{"formula": "NiRhPt", "sg": "Cmcm", "xc": "r2SCAN", "states at Fermi level with spin-orbit coupling [per eV per atom]": 1.14, "cohesive energy with spin-orbit coupling [eV/atom]": 5.04}
{"formula": "Rb4PtO4", "sg": "I4/m", "xc": "r2SCAN", "states at Fermi level with spin-orbit coupling [per eV per atom]": 0.46, "cohesive energy with spin-orbit coupling [eV/atom]": 3.39}